{"compound": "Ni₅Cr(110) slab", "space_group": "P4/mmm", "system": "5.2 Å film", "method": "DFT-r2SCAN", "remark": "doubtful", "density of states within about 0.2 eV of the Fermi level [states/eV per atom]": 1.323, "spin polarisation near the Fermi level [%]": -51.62, "largest spin moment on one atom [μB]": 3.219}
{"compound": "TaLaO₄", "space_group": "Cmc2₁", "system": "Mo substitutional on La, 1 in 4", "method": "B3PW91", "remark": "doubtful", "calculated widest gap near the Fermi level [eV]": 2.389}